Simulation summary

Task: estimate the r2SCAN result for In7Ga4 [P-6m2].
Answer: ε_1 at 633 nm -38 and imaginary permittivity ε″ at 633 nm 22